YGa$_6$Al (P4/mmm, no. 123), neutral missing Al atom (V$_{Al}$), 64-atom host supercell; HSE06 hybrid DFT; electronic density of states near the Fermi level (within about 0.4 eV) 0.348 states/eV per atom
LaCoGa$_6$ (P4/mmm, no. 123); N12; electronic density of states near the Fermi level (within about 0.4 eV) 0.426 states/eV per atom